First-principles data

We ran PBEsol on CoNi3 (space group I4/mmm) and found that its density of states within about 0.2 eV of the Fermi level is 1.281 states/eV per atom, its mean Fermi velocity is 2.585 10⁵ m/s, its spin polarisation near the Fermi level is -74.53 % and its largest spin moment on one atom is 1.723 μB. In experiments on CoNi3 (Fm-3m), the ordered moment is 1.9 μB (for Co, neutron diffraction). We ran rev-vdW-DF2 on In3Ga3S2Se4 (space group Cm) (-2% [100] uniaxial strain) and found that its hole mass (harmonic mean over directions) is 0.147 m_e, its energy relative to the unstrained cell is 1.068 meV/atom and its uniaxial stress, positive in tension is -0.585 GPa. When In2AlN2As (space group P3m1) is calculated with PBE, the density of states within about 0.2 eV of the Fermi level is 0.205 states/eV per atom. When InGaSb2 (space group P3m1) is calculated with WC, the calculated band gap is 0.00 eV. In experiments on Ga0.5In0.5Sb (alloy, F-43m), the band gap is 0.43 eV.